| Compound | Case | Method | Remark | IR band intensity per simulation cell (electric field along the surface normal) [km/mol] |
|---|---|---|---|---|
| α-cristobalite SiO2(101) slab bearing 4.9 single silanols (≡Si-OH) per square nanometer of surface | band of the O-H stretch of OH bonded to B (one mode per cell) at the reacting site before the step B-O-H* + Hf(NMe2)4 → B-O-Hf(NMe2)3* + HNMe2 (earlier: BCl3 binds at O-H and loses Cl as HCl, then H2O replaces the grafted group's Cl with OH, releasing HCl (twice)), lateral cell size 1.6 nm² | r2SCAN+rVV10 | not checked against measurements | 39 |
| p(2×2) asymmetric-dimer phase of bare Si(100) | band of the symmetric Si-C stretch of CH3 bonded to Si (one mode per cell) at the reacting site after the step SiMe3Cl → SiMe3* + Cl*, lateral cell size 1.2 nm² | rev-vdW-DF2 | not checked against measurements; the product may have lower forms | 3.7 |
| (0001) surface of β-Si3N4 bearing 6.0 OH and 6.0 NH per square nanometer | band of the antisymmetric Hf-N stretch of N bonded to two C and Hf (mixed with the rock of CH3 bonded to N; symmetric N-C stretch of CH3 bonded to N; 2 modes per cell) at the reacting site after the step O-H* + Hf(NMe2)4 → O-Hf(NMe2)3* + HNMe2, lateral cell size 1.5 nm² | DFT-PBEsol | not checked against measurements; the product may have lower forms | 0.3 |